DFT results

compound; space group; case; functional; stiffness of the softest long-wavelength acoustic mode at a shear strain of 10.5% [GPa]
hexagonal Co; #194; under (11-20)[0001] shear, all other stress components relaxed; GGA-PBEsol; 18.7